Calculated properties

| Formula | Space group | System | Theory | Remark | Result |
|---|---|---|---|---|---|
| α-SnS | Pnma | -1.2% biaxial strain in the (010) plane | DFT (PBEsol) | doubtful: it relaxed to a cell whose proportions differ from the given one's by over 8% | total energy per atom referenced to zero strain 1.391 meV/atom; mean in-plane stress σ∥ (positive = tensile) -0.818 GPa |
| ordered Cs0.5Rb0.5AlS2 | #5 | [010] axis strained uniaxially by -1% | r2SCAN meta-GGA | - | total energy per atom referenced to zero strain 0.195 meV/atom; uniaxial tensile stress (negative in compression) -0.205 GPa |
| LiTlZrF6 | P312 | -1.5% biaxial strain in the (0001) plane | AM05 | - | total energy per atom referenced to zero strain 1.101 meV/atom; mean in-plane stress σ∥ (positive = tensile) -0.708 GPa |
| rock-salt zinc oxide | #225 | [001] axis strained uniaxially by +0.75% | rigid-ion Morse (force field) | - | total energy per atom referenced to zero strain 0.392 meV/atom; uniaxial tensile stress (negative in compression) 1.817 GPa |
| NaHS | I4/m | +2.4% biaxial strain in the (001) plane, other dimensions held | DFT (PBEsol) | - | total energy per atom referenced to zero strain 2.924 meV/atom; mean in-plane stress σ∥ (positive = tensile) 1.083 GPa |
| F6 Li2 Mo1 Na1 | #148 | [0001] axis strained uniaxially by +3% | MACE-MPA-0 (machine-learned potential) | - | total energy per atom referenced to zero strain 3.315 meV/atom; uniaxial tensile stress (negative in compression) 2.837 GPa |
| MgZnPb2Br8 | C2/m | -3% uniaxial strain along [010] | r2SCAN+D3(BJ) | - | total energy per atom referenced to zero strain 3.461 meV/atom; uniaxial tensile stress (negative in compression) -1.246 GPa |
| anhydrite (CaSO4) | Cmcm | +1.6% uniaxial strain along [100] | r2SCAN meta-GGA | - | total energy per atom referenced to zero strain 1.203 meV/atom; uniaxial tensile stress (negative in compression) 1.840 GPa |